compound	space group	case	method	remark	isotropic ⁷³Ge hyperfine coupling a [MHz]	axial ⁷³Ge hyperfine coupling b (A∥ = a + 2b) [MHz]
diamond-cubic Ge	Fd-3m	Ga on Ge's site next to N on Ge's site, at the measured lattice, charge -1, spin 1/2, about C3v symmetry, nucleus: Ge with 4 Ge at 2.44 to 2.50 Å, 2.5 Å from the atom with the most spin, mean of 6 alike	r2SCAN on HSE06 geometries	the cell is far too small for this state; sensitive to the k-mesh; rough, as it's sensitive to the k-mesh; the isotropic part lacks core polarization	-13.5	-0.72